DFT results

| Crystal | System | Theory | Effective coordination number of O | Average bond length of O [Å] |
|---|---|---|---|---|
| non-polar orthorhombic HfO₂ (space group Pbcn) co-doped with 3.12 cat.% Ba and 3.12 cat.% W | zero external stress, random alloy modelled by one Hf₃₀BaWO₆₄ SQS | r²SCAN+rVV10 | 2.8 | 2.073 |